First-principles data

r²SCAN predicts that Ba5Nb4O15 (space group P-3m1, trigonal) (structure relaxed with r2SCAN+D4) has an ε∞ of 4.65. BLYP predicts that Nd2Ti2O7 (space group P21) has an ε∞ of 5.24. GGA-PBE predicts that CaTe2O5 (space group P21/c, monoclinic) has an ε∞ of 3.66. HSE06 predicts that trirutile cobalt tantalate (at the r2SCAN-D3 optimized geometry) (remark: on the structure from r²SCAN+D3) has an ε∞ of 4.81. HSE06 gives thortveitite-type manganese pyrophosphate (space group C2/m, monoclinic) (using the r2SCAN-rVV10 relaxed structure) (remark: on the structure from r²SCAN+rVV10) an ε∞ of 2.92. GGA-PBEsol predicts that InI (space group Cmcm) has an ε∞ of 11.2. In experiments on it, the electronic permittivity is 7.7. HSE06+D3 predicts that wulfenite (lead molybdate) (space group I41/a, tetragonal) (remark: D3 may have made this false) has an ε∞ of 4.66. B3LYP gives spinel silver molybdate an ε∞ of 4.05. RPBE gives CaTa2O6 (space group Pnma) an ε∞ of 4.82. HSEsol gives barium zinc fluoride (BaZnF4) (space group Cmc21, orthorhombic) an ε∞ of 2.35. PBE0 predicts that CdCl2-type nickel iodide has an ε∞ of 4.63. GGA-PBEsol gives potassium nitrate phase II an ε∞ of 2.13.